Simulation summary

According to r2SCAN+rVV10, Co2SnAs [P21/c] has a ΔH_f of -0.1 eV per atom.